Simulation summary

Bi2YO4Cl (space group P4/mmm, No. 123), +2.25% [001] uniaxial strain | PBEsol | energy difference ΔE with respect to the unstrained lattice 2.249 meV atom⁻¹ | uniaxial stress σ (positive in tension) 1.909 GPa
h-BN (space group P63/mmc), +2% uniaxial strain along [11-20] | rev-vdW-DF2 | energy difference ΔE with respect to the unstrained lattice 8.981 meV atom⁻¹ | uniaxial stress σ (positive in tension) 15.90 GPa
VGaCs4As4 (space group I222, No. 23), -1.2% (010) biaxial strain | PET-OMat-S (machine-learned potential) | energy difference ΔE with respect to the unstrained lattice 1.083 meV atom⁻¹ | average in-plane stress (σ_xx + σ_yy)/2 (tensile > 0) -0.397 GPa
TiNbO4 (space group Pmma), -2.25% uniaxial strain along [010] | MACE-MPA-0 (machine-learned potential) | energy difference ΔE with respect to the unstrained lattice 1.282 meV atom⁻¹ | uniaxial stress σ (positive in tension) -0.940 GPa